Simulation summary

| Formula | Space group | Case | Theory | Result | lab value |
|---|---|---|---|---|---|
| As2Se2S | C2/m | - | r²SCAN+rVV10 | magnetization M 0.00 μB/atom | - |
| (102) VRe4B3 surface | I4/mcm | - | r2SCAN meta-GGA | E_vac − E_F 4.82 eV | - |
| Na3Cu9P4S16 | P-4m2 | - | HSE06 hybrid DFT | calculated bandgap energy 2.44 eV | - |
| PrNbO4 | C2/c | - | r2SCAN meta-GGA | ΔE_f -3.40 eV atom⁻¹ | - |
| Ti3VC3N | Pm-3m | single copper impurity atom | r2SCAN meta-GGA | Cu solution energy E_sol 2.92 eV; E_sol(Cu) at the solubility limit 2.92 eV; Cu-induced volume change per dopant atom 8.8 Å³; ΔH_sol(saturation) − ΔH_sol(elemental reference) 0.00 eV | - |
| FeAs2 (iron diarsenide) | Pnnm | - | r2SCAN meta-GGA | calculated bandgap energy 0.51 eV | band gap 0.22 eV (marcasite/loellingite type, thermal gap, from slope Eg/2kT, intrinsic above 170 K, resistivity vs temperature) |
| Fe7Si3O10(OH)8 | P1 | - | r²SCAN+U+rVV10 | atomic volume 10.2 Å³/atom | - |
| (111) YNiSi3 surface | Cmmm | ISPIN = 1 | r2SCAN meta-GGA | E_vac − E_F 3.92 eV | - |
| Li2BeSi2Te2Se4 | Fdd2 | - | the study of doping limits (r²SCAN, against HSE06's band edges) | p-type doping limit relative to the valence band maximum 0.77 eV; n-type Fermi-level limit below E_C 1.18 eV; lower of the n-type and p-type doping limits 0.77 eV | - |
| RbY7Te20 | Cmcm | - | DFT (PBEsol) | ΔE_f -1.02 eV atom⁻¹ | - |
| AlCr2N3 | P-3m1 | compare: mixture | RPBE | volume V from the Hammer–Hansen–Nørskov functional (RPBE) 8.91 Å³/atom; formation energy computed using the RPBE functional -0.564 eV atom⁻¹; largest magnetic moment on any atom in GGA-RPBE 2.17 μ_B | - |
| EuZnIn12Se7S7 | R3 | - | r²SCAN+rVV10 | atomic volume 28.4 Å³/atom | - |